Computed values

Crystal & Symmetry & Case & Theory & Remark & Result \\
\hline
indium gallium zinc oxide InGaZnO₄ & P2/m & substitutional platinum on the gallium site (PtGa), Ga and Zn ordered in rows, charge 0, spin 1/2, about Cs symmetry, nucleus: In with 6 O at 2.14 to 2.23 Å, 3.64 Å from the atom with the most spin, mean of 2 alike & hybrid DFT (HSE06) & the isotropic part lacks core polarization & ¹¹⁵In isotropic hyperfine constant -3.57 MHz; axial hyperfine parameter b for indium-115 (with A∥ = a + 2b) 0.27 MHz \\
α-cristobalite SiO2(101) with 4.9 Cl per nm² & - & recoil ejection of O from the surface, kick along the outward normal to the O atom, which has 2 O-Si bonds to the surface and lies 1.87 Å below the highest atom, 1.63 nm² cell at 0 K, one trajectory after a recoil of 11.28 eV & r2SCAN molecular dynamics & - & normal kinetic energy of the O atom at 90.35 fs 0.31 eV; normal kinetic energy of the O atom at 117.35 fs 0.32 eV; normal kinetic energy of the O atom at 141.35 fs 0.31 eV \\
gas-phase dissociative ionization e⁻ + ZnH(OMe) → Zn(OMe) + H⁺ + 2 e⁻ & - & - & B2GP-PLYP-D3(BJ)//ωB97X-D3(BJ) & not checked against measurements & thermochemical reaction threshold ΔE(0 K) 16.93 eV \\
perovskite-type CaTiO₃ with 1 Ca atom and 1 O atom removed from a cell of 8 formula units & - & stress-free P1 cell, most stable ordering found, pseudocubic frame with a ≤ b ≤ c & r2SCAN+rVV10 & not checked against measurements; functionals give different space groups & lattice constant a 3.790 Å; b-axis lattice constant 3.818 Å; lattice constant c 3.835 Å; volume per formula unit 55.49 Å³; average M–X–M angle between connected octahedra 154.9 °; maximum deviation of the cell angles from 90° 1.0 ° \\